DFT results

[r²SCAN] tetragonal Ni3RhAs2 in No. 99: density = 9.24 g/cc, decomposition energy ΔE_d (compound minus competing phases) = 56 meV per atom, cohesive energy E_c = 4.47 eV per atom, density of states at the Fermi level = 0.75 per eV per atom
[a learned potential (on structures that it relaxed and DFT didn't)] cubic Mg3Zr in No. 225, ion: H, by: interstitial, directions: 3: MLFF-predicted migration energy E_m for 3D diffusion of H_i = 0.08 eV
[PBE] H in W (c_Hf = 100 ppm, T = 315 °C): binding energy of the trap = 0.239 eV
[r²SCAN] orthorhombic Mn5Fe13Ga7Ge3 in No. 25: density = 7.90 g/cc, decomposition energy ΔE_d (compound minus competing phases) = 38 meV per atom, cohesive energy E_c = 3.98 eV per atom, density of states at the Fermi level = 0.44 per eV per atom